Calculated properties

Calculations on Zr$_{12}$Al$_{5}$GaN$_{6}$ in P-62m with PET-OMat-S (machine-learned potential) yield an elastic stiffness c44 of 94.21 GPa, a Poisson's ratio from the Hill-averaged bulk and shear moduli of 0.237, a polycrystalline P-wave velocity of 6.400 km/s, a shear sound speed (polycrystalline) of 3.760 km/s and an elastic-constant Debye temperature T$_{D}$ of 487.2 K.
With PBEsol, we obtain for Ba6Cu5O15 in R32 a net magnetic moment μ of 0.3 μ_B/atom.
With HSE06, we obtain for a sheet of AmOBr (remark: doubtful) a computed E$_{gap}$ of 2.2 eV.
With HSE03, we obtain for NbSnTeS2Se in Cm a computed E$_{gap}$ of 0.0 eV.
Calculations on Pt$_{6}$AgAuZn$_{4}$ in I4/mmm with r2SCAN yield a formation enthalpy of -0.4 eV atom⁻¹.
Calculations on Fe5Ni6Al in Immm with PET-OMat-S (machine-learned potential) (remark: without LO-TO splitting) yield an ω$_{max}$(Γ) of 329 1/cm.
Calculations on CaGaPb in P6$_{3}$/mmc with OFR2 yield a DOS within ~0.4 eV of E$_{F}$ of 0.134 states/eV per atom.
Calculations on LiS in P63/mmc with HSE06 yield a computed minimum direct band gap of 2.302 eV.
Calculations on Pb$_{4}$SnS$_{3}$Se$_{2}$ in I4/mmm (-1% uniaxial strain parallel to [110]) with PET-MAD-S 1.6 (machine-learned potential) yield a strain energy of 1.126 meV atom⁻¹ and an axial stress under uniaxial loading (tensile positive) of -1.292 GPa.
Calculations on Nb3WFe2 in P4/mmm (spins alternating (110) planes) with vdW-DF-cx yield a DOS within ~0.4 eV of E$_{F}$ of 0.998 states/eV per atom and a largest local magnetic moment (spin contribution) of 1.022 μ_B.
With WC, we obtain for MgAl$_{2}$Se$_{4}$ in Ima2 (chemically ordered, Ima2) (remark: doubtful: it includes the strain energy of another functional's geometry) an E − E(P-42m ordering) of 27.43 meV atom⁻¹.
Calculations on SnTe2 in P63mc (-1% biaxial strain in the (0001) plane) with LDA (remark: doubtful: it relaxed to a cell whose proportions differ from the given one's by over 8%) yield a computed E$_{gap}$ of 0.0 eV.
With PBE, we obtain for Sm$_{3}$Co$_{9}$Ga$_{2}$Si$_{4}$ in Cmmm a volume of 14 Å³/atom.
Calculations on HfTaSe$_{4}$ in C2/m with rev-vdW-DF2 yield a computed E$_{gap}$ of 0.0 eV.
With LDA, we obtain for HgCd2S2Se in P3m1 an elastic stiffness c44 of 14.55 GPa, a Poisson's ratio from the Hill-averaged bulk and shear moduli of 0.376, a polycrystalline P-wave velocity of 3.690 km/s, a shear sound speed (polycrystalline) of 1.643 km/s and an elastic-constant Debye temperature T$_{D}$ of 187.3 K.
Calculations on SnNS3 in R-3 with vdW-DF3-opt1 (remark: doubtful) yield a DOS within ~0.2 eV of E$_{F}$ of 0.249 states/eV per atom.